First-principles data

monoclinic TiMoAl2Si2 (C2) by r2SCAN → net moment 0.00 μB/atom
KMgBi (P4/nmm) by r2SCAN → net moment 0.00 μB/atom